First-principles data

HF-modified H:Si(100)-(2×1) (0.8 added HF/nm², originally one H per dimer atom), recoil ejection of F from the surface, kick along the outward normal to the F atom, which has 1 F-Si bond to the surface and is outermost, 1.18 nm² cell at 0 K | PBEsol on r2SCAN geometries (remark: the same calculation in r2SCAN missed its lab check on differences between elements' cohesive energies) | unrelaxed binding energy of F (cost of removal as a neutral atom, all atoms fixed): 6.33 eV
AlN(10-10), with one F on each top Al and one H on each top N, recoil ejection of NH from the surface, kick along the outward normal to the group NH as a whole, which has 3 N-Al bonds to the surface and whose N lies 1.60 Å below the highest atom, 0.93 nm² cell at 0 K | r²SCAN (remark: not checked against measurements) | rigid separation energy of neutral NH from the surface (no atoms relaxed): 8.10 eV